formula & functional & remark & bulk W$_{sep}$ on the GB planes [J m⁻²] \\
\hline
Σ43 (335)[1-10] symmetric tilt grain boundary in diamond-cubic Si & r2SCAN & not checked against measurements & 3.11 \\
Σ9 (221)[1-10] symmetric tilt grain boundary in bcc Ta & r2SCAN & not checked against measurements & 5.74 \\
Σ73 (981)[-111] symmetric tilt grain boundary in fcc Al & r2SCAN & not checked against measurements & 2.22 \\
the Σ7 (111) twist grain boundary in diamond-cubic Ge & r2SCAN & not checked against measurements & 2.60 \\
(221) boundary between rutile TiO$_{2}$ grains tilted symmetrically about [1$\bar{1}$0] & r2SCAN & not checked against measurements & 3.07 \\
the Σ75 (7-51)[11-2] symmetric tilt grain boundary in fcc Ag & r2SCAN & not checked against measurements & 2.22 \\
the Σ51 (772)[1-10] symmetric tilt grain boundary in bcc Nb & r2SCAN & not checked against measurements & 4.80 \\
Σ99 (557)[1-10] symmetric tilt grain boundary in diamond-cubic C & r2SCAN & not checked against measurements & 10.59 \\
Σ85 (760)[001] symmetric tilt grain boundary in fcc Ir & r2SCAN & not checked against measurements & 6.44 \\
Σ3 (22$\bar{1}$)//(001) asymmetric [1$\bar{1}$0] tilt boundary of a rock-salt ZrN bicrystal & r2SCAN & not checked against measurements & 4.17 \\
(43$\bar{7}$3) twin boundary in hcp Ru & r2SCAN & not checked against measurements & 7.13 \\
the Σ37 (743)[-111] symmetric tilt grain boundary in bcc W & r2SCAN & not checked against measurements & 7.60 \\
(314) twin interface in beta-tin & r2SCAN & not checked against measurements & 0.90 \\
the (10-14) twin boundary in WC-type MoP & r2SCAN & not checked against measurements & 5.60 \\
(31$\bar{4}$2) twin boundary in hcp Re & r2SCAN & not checked against measurements & 7.20 \\
Σ7 (0001) twist grain boundary in hcp Zr & r2SCAN & not checked against measurements & 3.42 \\
[1$\bar{2}$10] symmetric tilt grain boundary with (20$\bar{2}$5) boundary plane in hcp Os & r2SCAN & not checked against measurements & 7.85 \\
the Σ7 (321)[-111] symmetric tilt grain boundary in bcc Fe & r2SCAN & not checked against measurements & 5.21 \\
(21$\bar{3}$4) twin boundary in WC-type TaN & r2SCAN & not checked against measurements & 6.72 \\
Σ3 (77$\bar{5}$)//($\bar{1}$ $\bar{1}$ 11) asymmetric [1$\bar{1}$0] tilt boundary of a rock-salt MgO bicrystal & r2SCAN & not checked against measurements & 6.14 \\